Task: estimate the PBE result for BaAg2SnS4 [I222] (+4.5% shear strain between [100] and [010]).
Answer: mean distance to the nearest neighbour 2.544 Å, shortest distance from S to its first shell of neighbours 2.424 Å and longest distance from S to its first shell of neighbours 2.473 Å

Task: estimate the LDA result for GeSi<sub>4</sub>C [#44].
Answer: density of states within about 0.2 eV of the Fermi level 0.050 states/eV per atom